Computed values

## H-passivated Si(110) surface with one H bonded to each top-layer Si, band of the bend of SiH bonded to three Si (2 modes per cell) at the reacting site before the step Si-H* + HfCl4 → Si-HfCl3* + HCl, A_cell = 1.3 nm²
rev-vdW-DF2 results
mean harmonic wavenumber weighted by IR intensity: 607 cm⁻¹

## OH-terminated amorphous SiO2 (4.1 OH nm⁻²), band of the O-H stretch of hydrogen-bonded OH bonded to Si (the lower in wavenumber of 2 such; one mode per cell) at the reacting site before the step O-H* + SiMe2(NMe2)2 → O-SiMe(NMe2)2* + CH4, A_cell = 1.5 nm²
PBEsol results
remark: such values missed their lab check in r2SCAN+rVV10; one small patch, and a learned potential made the glass
harmonic frequency ω: 3166 cm⁻¹